1. Ta4InC3 (space group P63/mmc), C-site Ge (Ge_C) (site 1 of 2), 16.7% Ge doping: GGA-PBEsol density of states within about 0.4 eV of the Fermi energy 0.407 states/eV per atom
2. Ti5MoCu2 (space group I4/mmm), neutral Ti vacancy (V_Ti) (next to 4 Cu, 2 Mo and 8 Ti), 32-atom supercell: r²SCAN density of states within about 0.4 eV of the Fermi energy 1.150 states/eV per atom
3. Mo3VSe7Te (space group P3m1): r²SCAN+D3(BJ) density of states within about 0.4 eV of the Fermi energy 0.166 states/eV per atom, degree of spin polarisation around EF -11.57 %, largest single-site spin moment (m_max) 1.101 μB
4. TiMoCN (space group P63mc): v2-sregTM density of states within about 0.4 eV of the Fermi energy 0.550 states/eV per atom, degree of spin polarisation around EF 1.67 %, largest single-site spin moment (m_max) 0.503 μB
5. Zr4ZnGaC2 (space group P-6m2): r²SCAN density of states within about 0.4 eV of the Fermi energy 0.525 states/eV per atom
6. ZrSiSe4 (space group I41/a): GGA-PBEsol density of states within about 0.4 eV of the Fermi energy 0.198 states/eV per atom
7. Hf4Co7Ge6 (space group Im-3m), Ni substituting for Ge, 1 in 12: GGA-PBEsol density of states within about 0.4 eV of the Fermi energy 0.503 states/eV per atom
8. B2 PdCu (space group Pm-3m), Cu-site Cr (Cr_Cu), 1 of 16 replaced: r²SCAN (remark: doubtful) density of states within about 0.4 eV of the Fermi energy 0.675 states/eV per atom
9. ScCo4Zn (space group F-43m): HSE density of states within about 0.4 eV of the Fermi energy 0.375 states/eV per atom, degree of spin polarisation around EF -7.93 %, largest single-site spin moment (m_max) 1.857 μB
10. CaScPt2Al (space group I-4m2), neutral H interstitial (H_i), 25-atom supercell: HSE density of states within about 0.4 eV of the Fermi energy 0.405 states/eV per atom
11. ScHf2Zn9 (space group C2/m): r²SCAN density of states within about 0.4 eV of the Fermi energy 0.586 states/eV per atom
12. Pd6AlSn2 (space group P-62m): r²SCAN density of states within about 0.4 eV of the Fermi energy 0.309 states/eV per atom
13. Hf2ZrInC (space group P4/mmm), neutral H interstitial, 30-atom cell: r²SCAN density of states within about 0.4 eV of the Fermi energy 0.465 states/eV per atom
14. TiV5Sb2 (space group P-4m2): rMS-RPBEl density of states within about 0.4 eV of the Fermi energy 1.035 states/eV per atom
15. Ti2Ir2In (space group P4/mbm): BLYP density of states within about 0.4 eV of the Fermi energy 0.694 states/eV per atom
16. Sr2In3 (space group Fdd2): r²SCAN+SOC density of states within about 0.4 eV of the Fermi energy 0.497 states/eV per atom
17. PtAu2 (space group I4/mmm): optB88-vdW density of states within about 0.4 eV of the Fermi energy 0.482 states/eV per atom
18. Ag (space group Fm-3m), Zr substituting for Ag, 1 in 27: GGA-PBEsol (remark: doubtful) density of states within about 0.4 eV of the Fermi energy 0.388 states/eV per atom
19. Pt5Ag3 (space group Amm2): GGA-PBEsol density of states within about 0.4 eV of the Fermi energy 0.755 states/eV per atom
20. SrMg2Rh (space group R3m), Mg-site Zn (Zn_Mg) (site 1 of 2), 1 of 16 replaced: r²SCAN density of states within about 0.4 eV of the Fermi energy 0.467 states/eV per atom
21. W2NiB2 (space group Immm): r²SCAN density of states within about 0.4 eV of the Fermi energy 0.298 states/eV per atom
22. TiMo7 (space group P4/mmm): HSE12s density of states within about 0.4 eV of the Fermi energy 0.435 states/eV per atom
23. Mg2ScAu4Al (space group R-3m): OFR2 density of states within about 0.4 eV of the Fermi energy 0.375 states/eV per atom
24. Y3Ge5 (space group P-62c), Y-site Ca (Ca_Y), 1 of 12 replaced: optB88-vdW density of states within about 0.4 eV of the Fermi energy 0.350 states/eV per atom
25. Ca2Pt4Zn3Sn (space group P-4m2): GGA-PBEsol density of states within about 0.4 eV of the Fermi energy 0.365 states/eV per atom
26. La7Pt2Te2 (space group Imm2), K substituting for La (3-fold site), 1 in 21: HISS density of states within about 0.4 eV of the Fermi energy 0.751 states/eV per atom
27. Mn5Si3-type Y5Si3, Y-site Pd (Pd_Y) (15-fold site), 1 of 20 replaced: HISS density of states within about 0.4 eV of the Fermi energy 0.442 states/eV per atom
28. Fe3Si (space group P63/mmc), In substituting for Si, 16.7% In: r²SCAN density of states within about 0.4 eV of the Fermi energy 0.587 states/eV per atom, degree of spin polarisation around EF -32.32 %, total spin moment per cell 44.21 μB, largest single-site spin moment (m_max) 2.576 μB
29. SrAg5Al7 (space group Imm2): vdW-DF-cx density of states within about 0.4 eV of the Fermi energy 0.256 states/eV per atom
30. B20 NiSi (space group P213), Cd substituting for Ni, 1 in 16: HSE12s (remark: doubtful: the average over energy may be far from the value at the Fermi level itself, and can even change the other way) density of states within about 0.4 eV of the Fermi energy 0.295 states/eV per atom
31. Au7Zn2Ga2 (space group Imm2): GGA-PBEsol density of states within about 0.4 eV of the Fermi energy 0.281 states/eV per atom
32. Cu4SnSb (space group F-43m), Sn-site As (As_Sn), 1 of 4 replaced: BEEF-vdW density of states within about 0.4 eV of the Fermi energy 0.348 states/eV per atom